CaLaAu (P-62m)
functional: r²SCAN
nearest-neighbour bond length d(Ca–Au): 2.93 Å
nearest-neighbour bond length d(La–Au): 3.14 Å

triclinic C13H13BrN2O3 (P-1, #2)
functional: r2SCAN+rVV10
nearest-neighbour bond length d(H–N): 1.02 Å
nearest-neighbour bond length d(C–H): 1.08 Å
nearest-neighbour bond length d(C–O): 1.22 Å
nearest-neighbour bond length d(C–N): 1.33 Å
closest C–C contact distance: 1.39 Å
nearest-neighbour bond length d(C–Br): 1.91 Å

orthorhombic Mo-Co-Ir compound MoCoIr2 (Ama2, #40)
functional: r²SCAN
nearest-neighbour bond length d(Mo–Ir): 2.61 Å
closest Ir–Ir contact distance: 2.64 Å
nearest-neighbour bond length d(Mo–Co): 2.64 Å

hexagonal PuRhP (plutonium rhodium phosphide) (P63/mmc, #194)
functional: r²SCAN
nearest-neighbour bond length d(Rh–P): 2.37 Å
nearest-neighbour bond length d(Pu–Rh): 3.05 Å